orthorhombic RbAuS2 (Pmmm) by MGGAC -> mean electron mass 0.40 electron masses
trigonal Ge3Si (P3m1), +2% biaxial strain in the (0001) plane by Tersoff (force field) -> energy relative to the unstrained cell 10.15 meV/atom, mean in-plane stress, positive in tension 3.588 GPa